Simulation summary

Calculations on Ru2As3 in C2/m, No. 12 with DFT-r2SCAN yield a Fermi-level DOS projected onto Ru 4d orbitals (per eV per Ru atom) of 0.52, a Fermi-level DOS projected onto As 4s orbitals (per eV per As atom) of 0.015 and a Fermi-level DOS projected onto As 4p orbitals (per eV per As atom) of 0.16.